With DFT-PBEsol, we obtain for Ba3Ga2O6 (I4/mmm) a wavenumber of the lowest-lying optical phonon at the Brillouin zone centre (negative if imaginary) of 64.77 cm^-1, a mean electronic dielectric constant ε∞ of 4.734 and a mean long-wavelength refractive index of 2.176.

With DFT (r2SCAN), we obtain for tetragonal ordered Ga₀.₈Al₀.₂P (I4̄) a wavenumber of the lowest-lying optical phonon at the Brillouin zone centre (negative if imaginary) of 120.4 cm^-1, a Tr(κL)/3 at room temperature of 57.64 W/m-K, a 300 K lattice thermal conductivity (LTC) transverse to the c axis of 57.34 W/m-K, a lattice thermal conductivity κL along c at room temperature of 58.24 W/m-K and a direction-averaged lattice contribution to the thermal conductivity at room temperature with every element isotopically pure of 59.34 W/m-K.

Calculations on rhombohedral BaPdZn₂ (R3̄m) ((0001) in-plane biaxial strain of +3.6%) with DFT-PBEsol yield a wavenumber of the lowest-lying optical phonon at the Brillouin zone centre (negative if imaginary) of 49.08 cm^-1.

Calculations on tetragonal RbKLi₂Se₂ (P4mm) with DFT-PBEsol yield a wavenumber of the lowest-lying optical phonon at the Brillouin zone centre (negative if imaginary) of 77.95 cm^-1, a mean electronic dielectric constant ε∞ of 4.171, a mean long-wavelength refractive index of 2.042 and a birefringence (ne − no) of -0.054.

With DFT (r2SCAN), we obtain for tetragonal FeCuN (P4/nmm) (4 GPa) a wavenumber of the lowest-lying optical phonon at the Brillouin zone centre (negative if imaginary) of 84.42 cm^-1.

With hybrid DFT (HSE06), we obtain for cubic MgTiPtCu (F4̄3m) a wavenumber of the lowest-lying optical phonon at the Brillouin zone centre (negative if imaginary) of 87.28 cm^-1.

With DFT (r2SCAN), we obtain for tetragonal SrIr₂In₂ (I4/mmm) a wavenumber of the lowest-lying optical phonon at the Brillouin zone centre (negative if imaginary) of 78.14 cm^-1.

With DFT (r2SCAN), we obtain for tetragonal Na₂LiPSe₄ (I4̄) a wavenumber of the lowest-lying optical phonon at the Brillouin zone centre (negative if imaginary) of 45.43 cm^-1, a mean electronic dielectric constant ε∞ of 4.589 and a mean long-wavelength refractive index of 2.142.

With hybrid DFT (HSE06), we obtain for orthorhombic W₂RuNi (Pmm2) (uniaxial ε_[001] = +2%, ε⊥ = 0) a wavenumber of the lowest-lying optical phonon at the Brillouin zone centre (negative if imaginary) of 42.47 cm^-1.

Calculations on tetragonal NaH₂N (P4̄2₁m) ((001) in-plane biaxial strain of -0.5%) with DFT (LDA) yield a wavenumber of the lowest-lying optical phonon at the Brillouin zone centre (negative if imaginary) of 159.7 cm^-1.

With hybrid DFT (HSE06), we obtain for chalcopyrite beryllium silicon nitride a wavenumber of the lowest-lying optical phonon at the Brillouin zone centre (negative if imaginary) of 456.2 cm^-1.

With DFT (r2SCAN), we obtain for orthorhombic Cd₂InPN₄ (Pmn2₁) a wavenumber of the lowest-lying optical phonon at the Brillouin zone centre (negative if imaginary) of 72.49 cm^-1.

Calculations on K3Ca2F7 (I4/mmm) with DFT-PBEsol yield a wavenumber of the lowest-lying optical phonon at the Brillouin zone centre (negative if imaginary) of -47.99 cm^-1, a mean electronic dielectric constant ε∞ of 2.046, a mean long-wavelength refractive index of 1.431 and a birefringence (ne − no) of 0.004.

Calculations on cubic CdPtNiPb (F4̄3m) with DFT-PBEsol yield a wavenumber of the lowest-lying optical phonon at the Brillouin zone centre (negative if imaginary) of 71.78 cm^-1.

With HSE12s, we obtain for tetragonal YCoZnAl₂ (I4mm) a wavenumber of the lowest-lying optical phonon at the Brillouin zone centre (negative if imaginary) of 97.54 cm^-1.

With DFT-PBEsol, we obtain for trigonal LaAlSi₂ (P3̄m1) a wavenumber of the lowest-lying optical phonon at the Brillouin zone centre (negative if imaginary) of 84.06 cm^-1.

With DFT-PBEsol, we obtain for rhombohedral Be₂Zn₃Se₅ (R3m) a wavenumber of the lowest-lying optical phonon at the Brillouin zone centre (negative if imaginary) of 41.02 cm^-1.

With non-SCC DFTB (tight binding), we obtain for beta-cristobalite silicon(IV) oxide (I4̄2d) (sheared by +1.5% between the [110] and [001] axes) a wavenumber of the lowest-lying optical phonon at the Brillouin zone centre (negative if imaginary) of 134.2 cm^-1.

Calculations on rhombohedral Sr₄As₂BrI (R3̄m) with DFT (r2SCAN) yield a wavenumber of the lowest-lying optical phonon at the Brillouin zone centre (negative if imaginary) of 34.64 cm^-1, a mean electronic dielectric constant ε∞ of 5.185 and a mean long-wavelength refractive index of 2.277.

With DFT (r2SCAN), we obtain for rhombohedral magnesium germanium nitride (MgGeN₂) (R3̄m) ((101̄0) in-plane biaxial strain of -1.5%) a wavenumber of the lowest-lying optical phonon at the Brillouin zone centre (negative if imaginary) of 217.7 cm^-1, a Tr(κL)/3 at room temperature of 26.00 W/m-K, a 300 K lattice thermal conductivity (LTC) transverse to the c axis of 28.68 W/m-K, a lattice thermal conductivity κL along c at room temperature of 20.61 W/m-K and a direction-averaged lattice contribution to the thermal conductivity at room temperature with every element isotopically pure of 27.83 W/m-K.

With PET-OMat-S (machine-learned potential), we obtain for tetragonal Ta₆IrPd (I4/mmm) a wavenumber of the lowest-lying optical phonon at the Brillouin zone centre (negative if imaginary) of -27.52 cm^-1.

Calculations on rhombohedral Ca₂Co₃Au (R3̄m) (under biaxial strain of +2% in the (101̄0) plane, other dimensions fixed) with DFT-PBEsol yield a wavenumber of the lowest-lying optical phonon at the Brillouin zone centre (negative if imaginary) of 98.81 cm^-1.

Calculations on trigonal elemental selenium (P3₁21) with rVV10 (remark: doubtful: it relaxed to a cell whose proportions differ from the given one's by over 8%) yield a wavenumber of the lowest-lying optical phonon at the Brillouin zone centre (negative if imaginary) of 113.4 cm^-1.

With MACE-MPA-0 (machine-learned potential), we obtain for cubic nickel disilicide (NiSi₂) (Fm3̄m) (sheared by +6.75% between the [110] and [001] axes) a wavenumber of the lowest-lying optical phonon at the Brillouin zone centre (negative if imaginary) of 246.7 cm^-1.

Calculations on tetragonal Rb₂PdF₅ (P4/mmm) (2.5 GPa) with DFT (r2SCAN) yield a wavenumber of the lowest-lying optical phonon at the Brillouin zone centre (negative if imaginary) of 69.14 cm^-1.

With hybrid DFT (HSE06), we obtain for tetragonal Pb₂CaAsBr₂Cl (P4/mmm) (keeping the Pb₂CaSbBr₂Cl lattice) a wavenumber of the lowest-lying optical phonon at the Brillouin zone centre (negative if imaginary) of -105.5 cm^-1.

With PET-MAD-S 1.6 (machine-learned potential), we obtain for trigonal NaLiGeF₆ (P312) a wavenumber of the lowest-lying optical phonon at the Brillouin zone centre (negative if imaginary) of 131.9 cm^-1.

Calculations on Cu5Ga (Cmmm) (+1% biaxial strain in the (001) plane) with DFT-PBEsol yield a wavenumber of the lowest-lying optical phonon at the Brillouin zone centre (negative if imaginary) of 134.7 cm^-1.

Calculations on TaWGeSi3 (P4mm) with PET-MAD-S 1.6 (machine-learned potential) yield a wavenumber of the lowest-lying optical phonon at the Brillouin zone centre (negative if imaginary) of 133.0 cm^-1.

With DFT-PBEsol, we obtain for Co2NiAl2 (R3m) a wavenumber of the lowest-lying optical phonon at the Brillouin zone centre (negative if imaginary) of 187.0 cm^-1.

With MACE-MPA-0 (machine-learned potential), we obtain for cubic cobalt digermanide (CoGe₂) (Fm3̄m) a wavenumber of the lowest-lying optical phonon at the Brillouin zone centre (negative if imaginary) of 182.0 cm^-1.

With DFT-PBEsol, we obtain for rhombohedral MgAl₂SnO₆ (R3) a wavenumber of the lowest-lying optical phonon at the Brillouin zone centre (negative if imaginary) of 215.3 cm^-1, a mean electronic dielectric constant ε∞ of 3.717, a mean long-wavelength refractive index of 1.928 and a birefringence (ne − no) of -0.044.